First-principles data

We ran rev-vdW-DF2 on the reaction Ni(iPr-dad)2(g) + Al(CH3)3(g) + 3/2 H2(g) → NiAl(s) + 2 iPr-dad(g) + 3 CH4(g) (iPr-dad: 1,4-diisopropyl-1,4-diazabutadiene) (remark: this method missed its lab check, putting depositions too far uphill) and found that its reaction energy without zero-point or thermal corrections is -2.49 eV, its ΔG at 200 °C with each gas at 1 bar is -3.39 eV, its ΔG at 300 °C with each gas at 1 bar is -3.61 eV and its ΔG at 400 °C with each gas at 1 bar is -3.82 eV.
When the reaction Co(iPr-amd)2(g) + 4 SiH2I2(g) → CoSi2(s) + 2 SiI4(g) + 4 CH3CCH(g) + 2 CH3CN(g) + 10 H2(g) + N2(g) (iPr-amd: N,N'-diisopropylacetamidinate) is calculated with rev-vdW-DF2 (remark: this method missed its lab check, putting depositions too far uphill), the reaction energy without zero-point or thermal corrections is 10.79 eV, the ΔG at 200 °C with each gas at 1 bar is -0.53 eV, the ΔG at 300 °C with each gas at 1 bar is -2.46 eV and the ΔG at 400 °C with each gas at 1 bar is -4.41 eV.
We ran r²SCAN+rVV10//rev-vdW-DF2 on the reaction 3 HfI4(g) + 4 NH3(g) → Hf3N4(s) + 12 HI(g) (remark: this method missed its lab check, putting depositions too far uphill) and found that its reaction energy without zero-point or thermal corrections is 6.74 eV, its ΔG at 200 °C with each gas at 1 bar is 2.68 eV, its ΔG at 300 °C with each gas at 1 bar is 2.15 eV and its ΔG at 400 °C with each gas at 1 bar is 1.61 eV.
We ran optB88-vdW//rev-vdW-DF2 on the reaction Ni(EtCp)2(g) + 2 SiH3N(CH3)2(g) → NiSi2(s) + 2 cyclo[C(CHCH3)CHCHCHCH](g) + 2 HN(CH3)2(g) + 3 H2(g) (remark: this method missed its lab check, putting depositions too far uphill) and found that its reaction energy without zero-point or thermal corrections is 0.86 eV, its ΔG at 200 °C with each gas at 1 bar is -1.78 eV, its ΔG at 300 °C with each gas at 1 bar is -2.28 eV and its ΔG at 400 °C with each gas at 1 bar is -2.78 eV.